DFT results

| Compound | Space group | System | Method | Remark | Result |
|---|---|---|---|---|---|
| InAlPSb | R3m, No. 160 | neutral In vacancy defect, 28-atom cell | PBE | doubtful: the moment doesn't fit the electron count, so bands are partly filled on this k-mesh | total spin moment per cell 1.869 Bohr magnetons; maximum local spin moment 0.221 Bohr magnetons |
| 6H-SiC | P63mc | P substituting for Si (site 1 of 3), 1 in 24 | HSE06+D3(BJ) | doubtful | total spin moment per cell 0.500 Bohr magnetons; maximum local spin moment 0.006 Bohr magnetons |
| Te2Se | C2 | (100) surface, 14.4 Å film | LDA+SOC | - | IP 4.78 eV |
| ilmenite (TiFeO3) | - | - | PBE | - | net magnetization 0.80 Bohr magnetons per atom |